* Y4Ge3S12 in R3c: r2SCAN shifted to the HSE06 gap onset of direct absorption at 1 per μm 3.13 eV, calculated onset above band gap 0.18 eV, onset of direct absorption at 10 per μm 3.61 eV, direct absorption at 589 nm 0.00 per μm, efficiency of an ideal solar cell 0.5 μm thick by direct absorption 3.2 %
* Au5Bi6 in C2/m: r2SCAN+rVV10 states at Fermi level with spin-orbit coupling 0.39 per eV per atom
* Ti2Ge in P4/nmm: r²SCAN resistivity times mean free path along worst axis 27.5 ×10⁻¹⁶ Ω m²
* cuprostibite (Cu2Sb): r²SCAN colour CIELAB (L*) 76, colour CIELAB (a*) -6, colour CIELAB (b*) -7, colour CIELAB (C*) 9
* Sc2Zn2Sn in P4/mbm: r²SCAN volume 19 Å³/atom
* AgPdSe4 in P2/m: r²SCAN field gradient Vzz (Ag) 9.75 ×10²¹ V/m², field gradient's asymmetry (Ag) 0.24
* Mg3Au in P63/mmc: r²SCAN formation energy -0.4 eV/atom
* Zr4TaGa3 in I4/mcm: r²SCAN elastic constant (C11) 229 GPa, elastic constant (C12) 90.2 GPa, elastic constant (C13) 73.0 GPa, elastic constant (C33) 207 GPa, elastic constant (C44) 43.1 GPa, elastic constant (C66) 91.7 GPa
* Rb2MnFe(CN)6 in R-3m: r2SCAN shifted to the HSE06 gap onset of direct absorption at 1 per μm 5.81 eV, calculated onset above band gap 0.90 eV, onset of direct absorption at 10 per μm 5.85 eV, direct absorption at 589 nm 0.00 per μm, efficiency of an ideal solar cell 0.5 μm thick by direct absorption 0.0 %
* V2Co9Al in P4/mmm: r²SCAN permittivity at 633 nm (ε1) -8.9, permittivity at 633 nm (ε2) 40
* CaUP2 in R-3m: r²SCAN unscreened plasma energy of free electrons 1.74 eV, lowest plasmon 16.30 eV, sunlight absorbed by an opaque piece 65 %, daylight through a 10 nm film 42 %, mean interband ε2 from 800 to 2500 nm 4.9
* Fe4RhPt in Cmmm: r²SCAN shear modulus 79.0 GPa, Young's modulus 210 GPa, Poisson ratio 0.33, density 11.1 g/cm³, hydrostatic bulk modulus 200 GPa, universal anisotropy index 0.83
* Ni4Rh4Cu in I4/mmm: r²SCAN interband ε2 (0.5 eV) 104, interband ε2 (0.75 eV) 90, interband ε2 (1 eV) 78, interband ε2 (1.25 eV) 58, interband ε2 (1.5 eV) 46, interband ε2 (2 eV) 28
* La4PtSn3 in Pmm2: HSE calculated band gap 0.0 eV
* TlMnAuS2 in Cmme: r2SCAN shifted to the HSE06 gap refractive index at 589 nm (along a) 3.62, refractive index at 589 nm (along b) 3.31, refractive index at 589 nm (along c) 3.34
* C11H10Cl2N4OZn in Fdd2: r2SCAN+rVV10 energy above hull 191 meV/atom, cohesive energy 4.90 eV/atom, density 1.68 g/cm³
* La3Ta2N5Se2 in I4/mmm: r²SCAN gap slope with pressure -16.0 meV/GPa, calculated gap slope with log volume 1.82 eV, calculated least direct gap slope with log volume 1.82 eV, hydrostatic bulk modulus 114 GPa
* NiCrV4O12 in P1: r2SCAN+U calculated least direct gap 0.33 eV
* C10H14MgN4O8 in P-1: r2SCAN+rVV10 elastic constant (C45) 2.6 GPa, elastic constant (C46) -4.1 GPa, elastic constant (C56) 1.2 GPa
* La(H2PO2)3 in P-1: r²SCAN distance to the next valence band 0.22 eV
* gamma-AlH3: r²SCAN electrons per atom (filled shells, Al 3p) 1.6, band centre from the valence band top (filled shells, Al 3p) -3.43 eV, electrons per atom (filled shells, H 1s) 1.2, band centre from the valence band top (filled shells, H 1s) -2.93 eV
* RhAg2Ga8 in C2/m: r²SCAN field gradient Vzz (Rh) -3.46 ×10²¹ V/m², field gradient's asymmetry (Rh) 0.51, field gradient Vzz (Ag) 5.03 ×10²¹ V/m², field gradient's asymmetry (Ag) 0.75
* CaV2(HPO4)(PO4)2 in P21/c: r2SCAN+U calculated least direct gap 1.35 eV
* WCo2Pt in I-4m2: r²SCAN reflectance (450 nm) 62 %, reflectance (550 nm) 56 %, reflectance (633 nm) 55 %, reflectance (650 nm) 56 %